First-principles data

formula, symmetry, case, measured, method, remark, result
Mg2HgZnTe4, Pm, "neutral Mg interstitial, 32-atom cell", -, r²SCAN-L, -, calculated max. energy gap near E_F 0.866 eV; calculated HOMO-LUMO energy gap ΔE_HL 0.866 eV
PbTe2, "Pnnm, no. 58", -, -, HSE06, -, calculated lowest direct bandgap 0.839 eV
AgAl3 (100) surface, "P4/nmm, no. 129", 12.9 Å film, -, LDA, -, E_vac − E_F 4.36 eV
Hg2SiGeO6, R-3, -, -, r²SCAN, -, calculated bandgap 1.19 eV
Sc2IrAg, "Fm-3m, no. 225", "neutral V(Ag), 32-atom cell", -, HISS, -, electronic DOS in a window of about ±0.4 eV centered on the Fermi energy 0.442 states/eV per atom
α-PbO2-type MnF2, -, "Co(Mn), 1 in 8", undoped MnF2 (phase not stated): band gap 9.9 eV (polymorph uncertain), HSE06, -, calculated max. energy gap near E_F 4.730 eV; calculated HOMO-LUMO energy gap ΔE_HL 4.730 eV; net spin magnetic moment per cell 2 μ_B; highest spin magnetic moment among all atomic sites 4.449 μ_B
Ti2Pt2GeSi, "R3m, no. 160", "neutral Pt(Si) (site 1 of 2), 48-atom cell", -, HSE06, -, calculated max. energy gap near E_F 0.862 eV; calculated HOMO-LUMO energy gap ΔE_HL 0.000 eV
CdZn4S4Se (100) surface, "I-4m2, no. 119", 5.8 Å film, -, r²SCAN+D4, -, surface formation energy 0.64 J m-2
HfLi4Hg, C2/m, -, -, HSE06, -, calculated bandgap 0.00 eV
D022 VAl3, I4/mmm, "Co substituting for V, 1 in 9", -, MS-PBEl, -, energy of substitution 0.80 eV
Ta3Re3S11Cl, "P-1, no. 2", far pair, -, HSE12s, doubtful: it includes the strain energy of another functional's geometry, binding energy E_b of the defect pair (negative for attraction) 0.196 eV
Ti4Co7Ge6, Im-3m, "neutral O interstitial, 34-atom cell", -, PBEsol, "doubtful: the average over energy may be far from the value at the Fermi level itself, and can even change the other way", electronic DOS in a window of about ±0.4 eV centered on the Fermi energy 0.741 states/eV per atom